Computed values

Crystal & System & Method & Remark & Segregation energy relative to the most stable site in bulk NiSi (negative if bound) [eV] \\
\hline
interstitial C at the asymmetric 104° grain boundary (2 -3 5)/(-1 0 -1) in MnP-type NiSi & site ranked 47 of 147 from the most stable by a learned potential, 0.79 solute atoms per nm² & GGA-PBEsol & not checked against measurements; the solute changed the boundary's structure; may depend on the cell's size & -0.39 \\